Calculated properties

Task: estimate the PBE+D3(BJ) result for tellurium substituting for selenium (Te(Se)) in In2SeS (R3m) (on 1 of 7 sublattice sites).
Answer: unit-cell parameter a 3.976 Å, lattice constant c 24.84 Å, average distance from the dopant site to its 3 nearest neighbors 2.805 Å and change in average atomic volume 1.740 %

Q: What does GGA-PBEsol give for a sheet of Zr2P2ClBr (under -2% of biaxial strain in its plane)?
A: The unit-cell parameter a is 3.722 Å and the thickness between the outermost atoms is 7.503 Å.

Q: What does PBE+D3(BJ) give for SnCuO2 (P4mm)?
A: The unit-cell parameter a is 3.858 Å, the lattice constant c is 4.066 Å, the volumetric mass density is 5.877 g/cm^3, the mean nearest-neighbour (NN) spacing is 2.035 Å and the average layer spacing d_avg is 4.066 Å.

Q: What does PBE+D3(BJ) give for indium monosulfide (P-6m2)?
A: The unit-cell parameter a is 3.871 Å, the lattice constant c is 16.00 Å, the volumetric mass density is 4.699 g/cm^3, the mean nearest-neighbour (NN) spacing is 2.528 Å and the average layer spacing d_avg is 8.001 Å.
In experiments on InS (Pnnm), the density is 5.18 g/cm³.

Task: estimate the GGA-PBEsol result for strontium substituting for calcium (Sr(Ca)) in cubic Laves phase CaNi2 (on 1 of 8 sublattice sites).
Answer: unit-cell parameter a 7.094 Å, average distance from the dopant site to its 16 nearest neighbors 3.004 Å and change in average atomic volume 1.015 %

Task: estimate the rev-vdW-DF2 result for I substituting for Te (site 1 of 3) in WMoSeTe3 (P3m1) (1 in 12).
Answer: unit-cell parameter a 3.473 Å, lattice constant c 13.80 Å, average distance from the dopant site to its 3 nearest neighbors 2.763 Å and change in average atomic volume -0.250 %

Task: estimate the GGA-PBEsol result for GaBO2S (Ima2).
Answer: unit-cell parameter a 4.778 Å, unit cell dimension b 9.011 Å, lattice constant c 6.197 Å, volumetric mass density 3.599 g/cm^3, mean nearest-neighbour (NN) spacing 1.669 Å and shortest interatomic distance 1.367 Å

Task: estimate the GGA-PBE result for iodine substituting for selenium (I(Se)) (site 1 of 2) in Zn3SSe2 (P6_3mc) (25% I substitution).
Answer: unit-cell parameter a 4.007 Å, lattice constant c 20.89 Å, average distance from the dopant site to its 4 nearest neighbors 2.910 Å and change in average atomic volume 7.760 %

Q: What does GGA-PBE give for SnGe3SeTe3 (P1) (ε_biaxial = -1%, strain plane (001) in the ordered-cell basis)?
A: The unit-cell parameter a is 4.189 Å, the unit cell dimension b is 7.336 Å and the lattice constant c is 7.715 Å.

Q: What does DFT-LDA give for Cd substituting for Au in CsRb3Au4 (P4/mmm) (6.25% Cd)?
A: The unit-cell parameter a is 5.768 Å, the lattice constant c is 7.488 Å, the average distance from the dopant site to its 14 nearest neighbors is 3.731 Å and the change in average atomic volume is 1.239 %.

Q: What does GGA-PBEsol give for FeCoO2 (P4/mmm) (remark: not the ground state)?
A: The unit-cell parameter a is 2.990 Å, the lattice constant c is 4.188 Å, the volumetric mass density is 6.511 g/cm^3, the mean nearest-neighbour (NN) spacing is 2.094 Å and the shortest interatomic distance is 2.094 Å.

Q: What does GGA-PBEsol give for zincblende magnesium selenide?
A: The unit-cell parameter a is 5.936 Å, the volumetric mass density is 3.279 g/cm^3, the mean nearest-neighbour (NN) spacing is 2.571 Å and the mean Mg–neighbor distance (4 nearest neighbors) is 2.571 Å.
Experiment gives MgSe (rock salt, Fm-3m) a density of 4.21 g/cm³.

Task: estimate the GGA-PBEsol result for Sb substituting for Te in CdHgSTe (R3m) (1 in 7).
Answer: unit-cell parameter a 4.336 Å, lattice constant c 21.68 Å, average distance from the dopant site to its 4 nearest neighbors 2.717 Å and change in average atomic volume -0.371 %

Task: estimate the PBE+D3(BJ) result for beryllium chloride (P-3m1).
Answer: unit-cell parameter a 3.231 Å, volumetric mass density 2.556 g/cm^3 and mean nearest-neighbour (NN) spacing 2.248 Å
When BeCl2 (phase not stated) is measured, the density is 1.9 g/cm³ (298 K).

Q: What does GGA-PBEsol give for tetragonal Nb4N3?
A: The unit-cell parameter a is 4.359 Å, the lattice constant c is 8.581 Å, the volumetric mass density is 8.426 g/cm^3, the mean nearest-neighbour (NN) spacing is 2.155 Å and the shortest interatomic distance is 2.145 Å.
Experiment gives it a = 4.386, c = 8.683 Å (γ). Experiment gives NbN0.75 (alloy, tetragonal, I4/mmm) a density of 8.32 g/cm³ (300 K, 42.9 at.% N).

Q: What does PBE+D3(BJ) give for CdInAlS4 (R3m)?
A: The unit-cell parameter a is 3.844 Å, the lattice constant c is 37.33 Å, the volumetric mass density is 3.989 g/cm^3, the mean nearest-neighbour (NN) spacing is 2.375 Å and the average layer spacing d_avg is 12.44 Å.

Task: estimate the r2SCAN meta-GGA result for GaInSb2 (Cm).
Answer: unit-cell parameter a 6.360 Å, unit cell dimension b 5.762 Å, lattice constant c 6.527 Å, volumetric mass density 6.940 g/cm^3, mean nearest-neighbour (NN) spacing 2.861 Å and mean In–neighbor distance (5 nearest neighbors) 3.032 Å

Q: What does GGA-PBEsol give for cadmium substituting for gallium (Cd(Ga)) (next to 2 P and 2 Sb) in Ga3PAsSb (Imm2) (on 1 of 15 sublattice sites)?
A: The unit-cell parameter a is 3.992 Å, the unit cell dimension b is 4.086 Å, the lattice constant c is 17.51 Å, the average distance from the dopant site to its 4 nearest neighbors is 2.630 Å and the change in average atomic volume is 0.972 %.

Q: What does GGA-PBE give for In3As2P (Cm)?
A: The unit-cell parameter a is 7.486 Å, the unit cell dimension b is 12.97 Å, the lattice constant c is 4.317 Å, the volumetric mass density is 5.093 g/cm^3, the mean nearest-neighbour (NN) spacing is 2.617 Å and the mean P–neighbor distance (4 nearest neighbors) is 2.596 Å.

Task: estimate the GGA-PBEsol result for Sn substituting for B in a sheet of BN (under +1.6% of biaxial strain in its plane, 1 in 16).
Answer: unit-cell parameter a 2.544 Å, thickness between the outermost atoms 1.706 Å, average distance from the dopant site to its 3 nearest neighbors 2.010 Å and per-atom area change ΔA/A_0 0.000 %

Q: What does GGA-PBE give for Zn substituting for Pt in La3GdPt4Bi4 (P-43m) (1 in 8)?
A: The unit-cell parameter a is 6.955 Å, the average distance from the dopant site to its 8 nearest neighbors is 3.057 Å and the change in average atomic volume is 1.131 %.

Task: estimate the GGA-PBEsol result for Al substituting for Ge in Ge2SiN4 (I-42d) (1 in 8).
Answer: unit-cell parameter a 6.739 Å, lattice constant c 6.611 Å, average distance from the dopant site to its 4 nearest neighbors 1.866 Å and change in average atomic volume 0.238 %

Task: estimate the GGA-PBE result for tungsten substituting for hafnium (W(Hf)) in rock-salt hafnium mononitride (Fm-3m) (6.25% W substitution).
Answer: unit-cell parameter a 4.522 Å, average distance from the dopant site to its 6 nearest neighbors 2.284 Å and change in average atomic volume -0.805 %

Q: What does GGA-PBE give for Ge substituting for In in delafossite CuInO2 (R-3m) (1 in 7)?
A: The unit-cell parameter a is 3.321 Å, the lattice constant c is 17.57 Å, the average distance from the dopant site to its 6 nearest neighbors is 1.983 Å and the change in average atomic volume is -2.033 %.

Task: estimate the GGA-PBE result for TiPtSi (I-4m2) (ε_biaxial = -0.8%, strain plane (001) in the ordered-cell basis).
Answer: unit-cell parameter a 4.138 Å and lattice constant c 5.951 Å

Task: estimate the r2SCAN meta-GGA result for platinum substituting for iridium (Pt(Ir)) in LaIrSi3 (I4mm) (on 1 of 5 sublattice sites).
Answer: unit-cell parameter a 4.302 Å, lattice constant c 9.824 Å, average distance from the dopant site to its 5 nearest neighbors 2.437 Å and change in average atomic volume 0.247 %

Q: What does PBE+D3(BJ) give for Pt2S3Te (P3m1)?
A: The unit-cell parameter a is 3.705 Å and the lattice constant c is 9.398 Å.

Q: What does GGA-PBEsol give for Br substituting for Te (site 5 of 5) in Cd4ZnTe5 (Cm) (1 in 15)?
A: The unit-cell parameter a is 7.872 Å, the unit cell dimension b is 4.534 Å, the lattice constant c is 18.73 Å, the average distance from the dopant site to its 4 nearest neighbors is 2.838 Å and the change in average atomic volume is 0.502 %.

Task: estimate the GGA-PBEsol result for Al3NP2 (C222).
Answer: unit-cell parameter a 5.096 Å, unit cell dimension b 15.16 Å and lattice constant c 5.106 Å

Task: estimate the PBE+D3(BJ) result for Bi substituting for Se (next to 3 Ta) in TaWSe4 (P-6m2) (6.25% Bi).
Answer: unit-cell parameter a 3.326 Å, lattice constant c 13.11 Å, average distance from the dopant site to its 3 nearest neighbors 3.002 Å and change in average atomic volume 2.209 %

Task: estimate the PBE+D3(BJ) result for BiSb3SeTe5 (Cm).
Answer: unit-cell parameter a 7.381 Å, unit cell dimension b 4.262 Å and lattice constant c 19.94 Å

Task: estimate the GGA-PBEsol result for TiTaSi4 (Amm2).
Answer: unit-cell parameter a 3.573 Å, unit cell dimension b 3.528 Å and lattice constant c 13.58 Å